Simulation summary

Q: What does WC give for Al substituting for Zn (site 2 of 3) in Ba2Zn4In3Sn [P-4m2] (1 in 16) (remark: doubtful: it includes the strain energy of another functional's geometry)?
A: The substitution energy E$_{sub}$ is -0.25 eV.

Task: estimate the PBEsol result for NbPd$_{6}$Zn [P4/mmm, #123].
Answer: DOS within ~0.4 eV of E$_{F}$ 0.520 states/eV per atom

Q: What does HSE06@PBE give for a free-standing 2D crystal of CdCl$_{2}$ [R$\bar{3}$m, #166] (3 layers)?
A: The ionization energy is 8.91 eV.

Q: What does PBEsol give for a (11$\bar{2}$0)-oriented surface of CuAlSe$_{2}$ [R3m, #160] (5.9 Å film)?
A: The surface energy is 0.37 J m⁻².

Task: estimate the MS-B86bl result for Al substituting for B in Sc2Rh5GaB2 [P4/mbm] (1 in 8).
Answer: DOS within ~0.4 eV of E$_{F}$ 0.290 states/eV per atom

Q: What does PBEsol+SOC give for Li$_{2}$IrBr$_{6}$ [P$\bar{3}$1m, #162]?
A: The DOS within ~0.4 eV of E$_{F}$ is 0.445 states/eV per atom and the max. atomic spin moment m$_{s}$ is 0.021 μB.

Task: estimate the BEEF-vdW result for Sc$_{6}$IrCo$_{5}$ [Cmmm, #65].
Answer: net spin moment 0.09 μB per atom

Task: estimate the optB88-vdW result for a Ta-for-Zr substitution (TaZr) (next to 3 C and 3 N) in Zr$_{2}$TiCN$_{2}$ [P3m1, #156] (1 in 8) (remark: doubtful: it includes the strain energy of another functional's geometry).
Answer: substitution energy E$_{sub}$ 1.05 eV

Q: What does PBEsol give for In$_{2}$GaPSb$_{2}$ [P3m1, #156]?
A: The lowest ω$_{opt}$(Γ) (< 0 if imaginary) is 33.62 1/cm.

Q: What does r2SCAN give for a neutral Pt monovacancy (VPt) (next to 2 Au and 10 Pt) in Pt$_{8}$Au [I4/mmm, #139] (27-atom cell)?
A: The mean radial shift ⟨Δr⟩ of the defect's first neighbours (negative if inward) is -0.059 Å and the max. displacement of host atoms is 0.114 Å.

Q: What does r2SCAN+SOC give for a Sn-for-Ga substitution (SnGa) in HfZr$_{2}$Ga$_{2}$ [P4/mbm, #127] (1 in 12)?
A: The DOS within ~0.4 eV of E$_{F}$ is 0.934 states/eV per atom.

Task: estimate the LDA result for a Zn-for-Al substitution (ZnAl) (site 1 of 2) in AlH$_{3}$ [Cmcm, #63] (1 in 18) (remark: doubtful: it includes the strain energy of another functional's geometry).
Answer: substitution energy E$_{sub}$ 2.67 eV

Task: estimate the r2SCAN result for Ag$_{3}$Cu$_{2}$Al$_{2}$ [R3m, #160].
Answer: a-axis lattice constant 2.830 Å, unit-cell parameter c 45.89 Å, density ρ 7.901 g/cm³, mean nearest-neighbour (NN) spacing 2.679 Å and shortest nearest-neighbor distance 2.540 Å

Q: What does TM give for Ru$_{2}$CoNiAl$_{4}$ [I4/mmm, #139] (remark: doubtful: it includes the strain energy of another functional's geometry)?
A: The formation energy is -0.64 eV/atom.

Task: estimate the PBEsol result for a (110) film of Fe3PtNi2 (about 7 Å thick (on the ordered crystal's own axes), with Mn for the outermost Fe).
Answer: work function 4.64 eV

Task: estimate the HISS result for a W-for-Mn substitution (WMn) in MnB$_{2}$ [P6/mmm, #191] (1 in 8) (remark: not the ground state).
Answer: DOS within ~0.4 eV of E$_{F}$ 0.166 states/eV per atom, spin polarization near the Fermi level 40.65 %, total magnetization of the cell 23.65 μB and max. atomic spin moment m$_{s}$ 3.678 μB